## diindium tritelluride [Cc], holes
r2SCAN + spin-orbit coupling results
remark: The undoped crystal's own electrons and holes change the coefficient by 10 μV/K or more up to 10¹⁸ per cm³ at 900 K, and the second set's often at heavier doping and lower temperature too. Those values hang on the gap, and on giving electrons and holes the same relaxation time. r2SCAN usually makes a gap too narrow. HSE06 gives these bands a gap of 1.03 eV
Seebeck coefficient at 600 K and a carrier concentration of 1e+18 cm⁻³: 529 μV K⁻¹
Seebeck coefficient at 600 K and a carrier concentration of 1e+19 cm⁻³: 335 μV K⁻¹
Seebeck coefficient at 600 K and a carrier concentration of 1e+20 cm⁻³: 167 μV K⁻¹
Seebeck coefficient at 600 K and a carrier concentration of 1e+21 cm⁻³: 64 μV K⁻¹

## silver thioarsenate [P-43n], holes
HSE06 + spin-orbit coupling results
Seebeck coefficient at 600 K and a carrier concentration of 1e+18 cm⁻³: 729 μV K⁻¹
Seebeck coefficient at 600 K and a carrier concentration of 1e+19 cm⁻³: 531 μV K⁻¹
Seebeck coefficient at 600 K and a carrier concentration of 1e+20 cm⁻³: 334 μV K⁻¹
Seebeck coefficient at 600 K and a carrier concentration of 1e+21 cm⁻³: 145 μV K⁻¹

## Sr3SiO [Pnma], negative charge carriers (e⁻)
r2SCAN + spin-orbit coupling results
remark: The undoped crystal's own electrons and holes change the coefficient by 10 μV/K or more up to 10¹⁸ per cm³ at 600 K and up to 10¹⁹ at 900 K, and the second set's often at heavier doping and lower temperature too. Those values hang on the gap, and on giving electrons and holes the same relaxation time. r2SCAN usually makes a gap too narrow. HSE06 gives these bands a gap of 0.71 eV
Seebeck coefficient at 600 K and a carrier concentration of 1e+18 cm⁻³: -438 μV K⁻¹
Seebeck coefficient at 600 K and a carrier concentration of 1e+19 cm⁻³: -290 μV K⁻¹
Seebeck coefficient at 600 K and a carrier concentration of 1e+20 cm⁻³: -132 μV K⁻¹
Seebeck coefficient at 600 K and a carrier concentration of 1e+21 cm⁻³: -42 μV K⁻¹

## Bi3SbTe6 [P21/m], negative charge carriers (e⁻)
r2SCAN + spin-orbit coupling results
remark: The undoped crystal's own electrons and holes change the coefficient by 10 μV/K or more up to 10¹⁹ per cm³ at 600 K and up to 10²⁰ at 900 K, and the second set's often at heavier doping and lower temperature too. Those values hang on the gap, and on giving electrons and holes the same relaxation time. r2SCAN usually makes a gap too narrow. HSE06 gives these bands a gap of 0.48 eV
Seebeck coefficient at 600 K and a carrier concentration of 1e+18 cm⁻³: -172 μV K⁻¹
Seebeck coefficient at 600 K and a carrier concentration of 1e+19 cm⁻³: -313 μV K⁻¹
Seebeck coefficient at 600 K and a carrier concentration of 1e+20 cm⁻³: -180 μV K⁻¹
Seebeck coefficient at 600 K and a carrier concentration of 1e+21 cm⁻³: -44 μV K⁻¹

## barium calcium oxide BaCa2O3 [P-3m1], holes
HSE06 + spin-orbit coupling results
Seebeck coefficient at 600 K and a carrier concentration of 1e+18 cm⁻³: 764 μV K⁻¹
Seebeck coefficient at 600 K and a carrier concentration of 1e+19 cm⁻³: 566 μV K⁻¹
Seebeck coefficient at 600 K and a carrier concentration of 1e+20 cm⁻³: 373 μV K⁻¹
Seebeck coefficient at 600 K and a carrier concentration of 1e+21 cm⁻³: 206 μV K⁻¹

## Cd2SiO4 [Fddd], electrons
HSE06 + spin-orbit coupling results
Seebeck coefficient at 600 K and a carrier concentration of 1e+18 cm⁻³: -440 μV K⁻¹
Seebeck coefficient at 600 K and a carrier concentration of 1e+19 cm⁻³: -247 μV K⁻¹
Seebeck coefficient at 600 K and a carrier concentration of 1e+20 cm⁻³: -89 μV K⁻¹

## cesium potassium aluminum fluoride Cs2KAl3F12 [R-3m], holes
HSE06 + spin-orbit coupling results
remark: The holes are so heavy that they may hop rather than move in bands, which the calculation assumes
Seebeck coefficient at 600 K and a carrier concentration of 1e+18 cm⁻³: 901 μV K⁻¹
Seebeck coefficient at 600 K and a carrier concentration of 1e+19 cm⁻³: 702 μV K⁻¹
Seebeck coefficient at 600 K and a carrier concentration of 1e+20 cm⁻³: 504 μV K⁻¹
Seebeck coefficient at 600 K and a carrier concentration of 1e+21 cm⁻³: 304 μV K⁻¹

## LiDyS2 [R-3m], electrons
r2SCAN + spin-orbit coupling results
Seebeck coefficient at 600 K and a carrier concentration of 1e+18 cm⁻³: -605 μV K⁻¹
Seebeck coefficient at 600 K and a carrier concentration of 1e+19 cm⁻³: -408 μV K⁻¹
Seebeck coefficient at 600 K and a carrier concentration of 1e+20 cm⁻³: -217 μV K⁻¹
Seebeck coefficient at 600 K and a carrier concentration of 1e+21 cm⁻³: -72 μV K⁻¹

## lithium hafnate [C2/c], negative charge carriers (e⁻)
r2SCAN + spin-orbit coupling results
Seebeck coefficient at 600 K and a carrier concentration of 1e+18 cm⁻³: -597 μV K⁻¹
Seebeck coefficient at 600 K and a carrier concentration of 1e+19 cm⁻³: -400 μV K⁻¹
Seebeck coefficient at 600 K and a carrier concentration of 1e+20 cm⁻³: -220 μV K⁻¹
Seebeck coefficient at 600 K and a carrier concentration of 1e+21 cm⁻³: -99 μV K⁻¹

## CuSnAsS4 [Imma], negative charge carriers (e⁻)
HSE06 + spin-orbit coupling results
Seebeck coefficient at 600 K and a carrier concentration of 1e+18 cm⁻³: -476 μV K⁻¹
Seebeck coefficient at 600 K and a carrier concentration of 1e+19 cm⁻³: -299 μV K⁻¹
Seebeck coefficient at 600 K and a carrier concentration of 1e+20 cm⁻³: -149 μV K⁻¹

## yttrium magnesium scandium sulfide YMgScS4 [Imma], holes
HSE06 + spin-orbit coupling results
Seebeck coefficient at 600 K and a carrier concentration of 1e+18 cm⁻³: 682 μV K⁻¹
Seebeck coefficient at 600 K and a carrier concentration of 1e+19 cm⁻³: 484 μV K⁻¹
Seebeck coefficient at 600 K and a carrier concentration of 1e+20 cm⁻³: 293 μV K⁻¹
Seebeck coefficient at 600 K and a carrier concentration of 1e+21 cm⁻³: 133 μV K⁻¹

## barium yttrium silver sulfide Ba2YAg5S6 [C2/m], holes
r2SCAN + spin-orbit coupling results
Seebeck coefficient at 600 K and a carrier concentration of 1e+18 cm⁻³: 610 μV K⁻¹
Seebeck coefficient at 600 K and a carrier concentration of 1e+19 cm⁻³: 413 μV K⁻¹
Seebeck coefficient at 600 K and a carrier concentration of 1e+20 cm⁻³: 225 μV K⁻¹
Seebeck coefficient at 600 K and a carrier concentration of 1e+21 cm⁻³: 90 μV K⁻¹

## thallium tin fluoride Tl2SnF6 [P-3m1], holes
HSE06 + spin-orbit coupling results
Seebeck coefficient at 600 K and a carrier concentration of 1e+18 cm⁻³: 866 μV K⁻¹
Seebeck coefficient at 600 K and a carrier concentration of 1e+19 cm⁻³: 667 μV K⁻¹
Seebeck coefficient at 600 K and a carrier concentration of 1e+20 cm⁻³: 469 μV K⁻¹
Seebeck coefficient at 600 K and a carrier concentration of 1e+21 cm⁻³: 269 μV K⁻¹

## SrIn2Se2S2 [Cccm], holes
r2SCAN + spin-orbit coupling results
Seebeck coefficient at 600 K and a carrier concentration of 1e+18 cm⁻³: 683 μV K⁻¹
Seebeck coefficient at 600 K and a carrier concentration of 1e+19 cm⁻³: 485 μV K⁻¹
Seebeck coefficient at 600 K and a carrier concentration of 1e+20 cm⁻³: 290 μV K⁻¹
Seebeck coefficient at 600 K and a carrier concentration of 1e+21 cm⁻³: 116 μV K⁻¹

## sodium aluminum arsenide Na3AlAs2 [Ibam], negative charge carriers (e⁻)
r2SCAN + spin-orbit coupling results
Seebeck coefficient at 600 K and a carrier concentration of 1e+18 cm⁻³: -412 μV K⁻¹
Seebeck coefficient at 600 K and a carrier concentration of 1e+19 cm⁻³: -236 μV K⁻¹
Seebeck coefficient at 600 K and a carrier concentration of 1e+20 cm⁻³: -136 μV K⁻¹

## Ba3In2WO9 [P-3m1], holes
r2SCAN + spin-orbit coupling results
Seebeck coefficient at 600 K and a carrier concentration of 1e+18 cm⁻³: 802 μV K⁻¹
Seebeck coefficient at 600 K and a carrier concentration of 1e+19 cm⁻³: 603 μV K⁻¹
Seebeck coefficient at 600 K and a carrier concentration of 1e+20 cm⁻³: 406 μV K⁻¹
Seebeck coefficient at 600 K and a carrier concentration of 1e+21 cm⁻³: 210 μV K⁻¹

## hafnium zirconium oxide Hf7ZrO16 [P1], holes
r2SCAN + spin-orbit coupling results
Seebeck coefficient at 600 K and a carrier concentration of 1e+18 cm⁻³: 758 μV K⁻¹
Seebeck coefficient at 600 K and a carrier concentration of 1e+19 cm⁻³: 560 μV K⁻¹
Seebeck coefficient at 600 K and a carrier concentration of 1e+20 cm⁻³: 364 μV K⁻¹
Seebeck coefficient at 600 K and a carrier concentration of 1e+21 cm⁻³: 184 μV K⁻¹

## Ba2GeTe2Se2 [P21/m], electrons
r2SCAN + spin-orbit coupling results
remark: The undoped crystal's own electrons and holes change the coefficient by 10 μV/K or more up to 10¹⁸ per cm³ at 900 K, and the second set's often at heavier doping and lower temperature too. Those values hang on the gap, and on giving electrons and holes the same relaxation time. r2SCAN usually makes a gap too narrow. HSE06 gives these bands a gap of 1.42 eV
Seebeck coefficient at 600 K and a carrier concentration of 1e+18 cm⁻³: -598 μV K⁻¹
Seebeck coefficient at 600 K and a carrier concentration of 1e+19 cm⁻³: -400 μV K⁻¹
Seebeck coefficient at 600 K and a carrier concentration of 1e+20 cm⁻³: -204 μV K⁻¹
Seebeck coefficient at 600 K and a carrier concentration of 1e+21 cm⁻³: -56 μV K⁻¹

## RbSr2Nb3O10 [P4/mmm], holes
HSE06 + spin-orbit coupling results
Seebeck coefficient at 600 K and a carrier concentration of 1e+18 cm⁻³: 807 μV K⁻¹
Seebeck coefficient at 600 K and a carrier concentration of 1e+19 cm⁻³: 608 μV K⁻¹
Seebeck coefficient at 600 K and a carrier concentration of 1e+20 cm⁻³: 410 μV K⁻¹
Seebeck coefficient at 600 K and a carrier concentration of 1e+21 cm⁻³: 208 μV K⁻¹

## CaTiTeO6 [P-31c], holes
r2SCAN + spin-orbit coupling results
remark: The holes are so heavy that they may hop rather than move in bands, which the calculation assumes
Seebeck coefficient at 600 K and a carrier concentration of 1e+18 cm⁻³: 858 μV K⁻¹
Seebeck coefficient at 600 K and a carrier concentration of 1e+19 cm⁻³: 660 μV K⁻¹
Seebeck coefficient at 600 K and a carrier concentration of 1e+20 cm⁻³: 462 μV K⁻¹
Seebeck coefficient at 600 K and a carrier concentration of 1e+21 cm⁻³: 262 μV K⁻¹

## lutetium scandate [P63/mmc], negative charge carriers (e⁻)
HSE06 + spin-orbit coupling results
Seebeck coefficient at 600 K and a carrier concentration of 1e+18 cm⁻³: -688 μV K⁻¹
Seebeck coefficient at 600 K and a carrier concentration of 1e+19 cm⁻³: -490 μV K⁻¹
Seebeck coefficient at 600 K and a carrier concentration of 1e+20 cm⁻³: -292 μV K⁻¹
Seebeck coefficient at 600 K and a carrier concentration of 1e+21 cm⁻³: -100 μV K⁻¹

## AlSiCN [P3m1], electrons
HSE06 + spin-orbit coupling results
Seebeck coefficient at 600 K and a carrier concentration of 1e+18 cm⁻³: -643 μV K⁻¹
Seebeck coefficient at 600 K and a carrier concentration of 1e+19 cm⁻³: -446 μV K⁻¹
Seebeck coefficient at 600 K and a carrier concentration of 1e+20 cm⁻³: -259 μV K⁻¹
Seebeck coefficient at 600 K and a carrier concentration of 1e+21 cm⁻³: -102 μV K⁻¹

## tin tungsten oxide SnW2O8 [P2/c], holes
HSE06 + spin-orbit coupling results
remark: The holes are so heavy that they may hop rather than move in bands, which the calculation assumes
Seebeck coefficient at 600 K and a carrier concentration of 1e+18 cm⁻³: 840 μV K⁻¹
Seebeck coefficient at 600 K and a carrier concentration of 1e+19 cm⁻³: 642 μV K⁻¹
Seebeck coefficient at 600 K and a carrier concentration of 1e+20 cm⁻³: 443 μV K⁻¹
Seebeck coefficient at 600 K and a carrier concentration of 1e+21 cm⁻³: 244 μV K⁻¹

## SrSnSeS [Pmm2], negative charge carriers (e⁻)
HSE06 + spin-orbit coupling results
Seebeck coefficient at 600 K and a carrier concentration of 1e+18 cm⁻³: -395 μV K⁻¹
Seebeck coefficient at 600 K and a carrier concentration of 1e+19 cm⁻³: -227 μV K⁻¹
Seebeck coefficient at 600 K and a carrier concentration of 1e+20 cm⁻³: -89 μV K⁻¹